Simulation summary

DFT (PBEsol) gives HfNbN2 in C2/m (R-3m order) a density of states within about 0.4 eV of the Fermi energy of 0.342 states/eV per atom and an energy difference ΔE with respect to the Cm ordered configuration of -2.337 meV/atom.
r²SCAN+D3(BJ) predicts that MoSeS (molybdenum sulfoselenide) in C2/m (under biaxial strain of -1% in the (100) plane) has a lattice constant a of 26.13 Å, a b of 3.202 Å, a length of lattice vector c of 5.535 Å, a D_calc of 6.050 g/cm³, a mean NN distance of 2.433 Å and a d_min(Mo–first shell) of 2.388 Å.